Simulation summary

Compound; System; Functional; Remark; Result
4H-silicon carbide; aluminum-boron pair (Al_Si–B_Si), 4H polytype, charge 0, Cs symmetry; r²SCAN; the structure may be metastable in r2SCAN; "⟨d(B–C)⟩ over 2 C neighbors of the defect B 1.635 Å; total spin magnetic moment 0 μB"
elementary step Mo(cyclo[CCHCHCHCHCH])(CO)₃(ads) → Mo(CO)₃(ads) + cyclo[CCHCHCHCHCH](ads) on the Mo(110) surface; -; harmonic transition-state theory on rev-vdW-DF2; this method missed its lab check on barriers; "200 °C forward rate constant, log10(k/s⁻¹) 7.5; 300 °C forward rate constant, log10(k/s⁻¹) 8.3; 400 °C forward rate constant, log10(k/s⁻¹) 8.8; base-10 logarithm of the per-site reverse rate constant in s⁻¹ at 300 °C and unit coverages 5.3"
gas-phase electron-impact dissociative ionization e + Hf(OH)₄ → Hf(OH)₃⁺ + OH + 2e; -; CCSD(T)//ωB97X-D3(BJ); not checked against measurements; 0 K thermochemical limit for the reaction 12.10 eV
dissociative electron attachment to gas-phase CH₂F yielding CH₂⁻ + F; -; ωB97M-V//ωB97X-D3(BJ); not checked against measurements; 0 K thermochemical limit for the reaction 4.51 eV